When Ba2Ag3Sn (Fmmm) is calculated with r²SCAN, the field gradient Vzz (Sn) is -9.77 ×10²¹ V/m² and the field gradient's asymmetry (Sn) is 0.48.
We ran r2SCAN+rVV10 on Sn2SiSe4 (P2_1/m) and found that its gap slope with pressure is -175 meV/GPa, its theoretical gap slope with log volume is 3.64 eV, its theoretical least direct gap slope with log volume is 0.49 eV and its hydrostatic bulk modulus is 20.8 GPa.
We ran r²SCAN on Mn2CoInC (P4/mmm) and found that its absorption of a small sphere in water (400 to 700 nm) is 16 μm²/μm³ and its absorption of a small sphere in water (700 to 1350 nm) is 7.3 μm²/μm³.
When WMo3Se4S4 (P-6m2) is calculated with r2SCAN+rVV10, the mean Bader basin volume (W) is 13.9 Å³, the mean Bader basin volume (Mo) is 13.0 Å³, the mean Bader basin volume (Se) is 23.2 Å³ and the mean Bader basin volume (S) is 21.6 Å³.
We ran r2SCAN+rVV10 on CuInTeS (Cc) and found that its elastic constant (C44) is 35.0 GPa, its elastic constant (C55) is 35.9 GPa, its elastic constant (C66) is 15.0 GPa, its elastic constant (C15) is 1.0 GPa, its elastic constant (C25) is -0.6 GPa and its elastic constant (C35) is -0.4 GPa.
We ran r²SCAN on MgNi3As2 (C2/m) and found that its volume is 13.7 Å³/atom.
We ran r2SCAN+rVV10 on C10H17Cl4N3V (P-1) and found that its energy above hull is 219 meV/atom, its cohesive energy is 4.33 eV/atom and its density is 1.60 g/cm³.
We ran r²SCAN on LiPd2Au5 (I4/mmm) and found that its mean Bader basin volume (Li) is 3.4 Å³, its mean Bader basin volume (Pd) is 15.6 Å³ and its mean Bader basin volume (Au) is 19.4 Å³.